KNaHg2Br6 in R-3
functional: DFT (LDA)
remark: doubtful: it includes the strain energy of another functional's geometry
ΔHf: -1.18 eV atom⁻¹